First-principles data

silicon (Si) (space group P6$_{3}$/mmc), intrinsic I$_{1}$ fault on the (0001) plane, spacing between periodic images d = 48 Å
functional: DFT (r2SCAN)
remark: not checked against measurements; a shift away from the gap comes only from the repetition
computed band gap reduction: -0.014 eV
valence band maximum relative to that of the perfect crystal: -0.013 eV
CBM shift relative to the perfect crystal: 0.000 eV

cadmium telluride (CdTe) (space group F$\bar{4}$3m), three-layer twin on (111), both boundaries taken together, periodic images 57 Å apart
functional: DFT (r2SCAN)
remark: not checked against measurements; a shift away from the gap comes only from the repetition
computed band gap reduction: -0.004 eV
valence band maximum relative to that of the perfect crystal: 0.003 eV
CBM shift relative to the perfect crystal: 0.007 eV